First-principles data

compound	space group	case	method	mean of the two principal surface stresses (tension positive) [N/m]
3R-silver aluminate(11-20) slab	-	AgAlO$_{2}$-terminated, with AgAlO$_{2}$ beneath	DFT-r2SCAN	1.1
AgZn$_{2}$InS$_{4}$(101) slab	#121	terminated by a half-occupied layer of Ag, with S beneath	DFT-r2SCAN	-0.1
Y$_{2}$FeAl$_{4}$Ge$_{2}$(001) slab	#139	Y-terminated, with Ge beneath	DFT-r2SCAN	0.4
BaPdSb$_{2}$(001) slab	#63	BaPdSb$_{2}$-terminated, with BaPdSb$_{2}$ beneath	r2SCAN+rVV10	0.8
Sr$_{5}$YSe$_{6}$(10-1) slab	#12	Se-terminated, with Sr$_{5}$YSe$_{4}$ beneath	r2SCAN+rVV10	0.8
Sc6Zr2O	C2/m	(100) surface, ending in Zr over Sc	DFT-r2SCAN	0.3
lead selenide (PbSe)	#63	(131) surface plane, PbSe-terminated, with PbSe beneath	r2SCAN+rVV10	0.3
SrIrP	P213	(100) surface, ending in Ir over Sr	DFT-r2SCAN	0.7
BaSr$_{2}$Ga$_{4}$(011) slab	#71	terminated by a half-occupied layer of Ba, with Sr beneath	DFT-r2SCAN	0.1
HoCo2In	Pmma	(100) surface, ending in half a plane of Co over HoCoIn	DFT-r2SCAN	2.1
potassium tetrabromogallate (KGaBr$_{4}$)	#161	(11-20) surface plane, terminated by a half-occupied layer of Br, with a half-occupied layer of Br and K beneath	r2SCAN+rVV10	0.2
InAlVF6	P312	(11-20) surface, ending in F over F and F	r2SCAN+U	0.1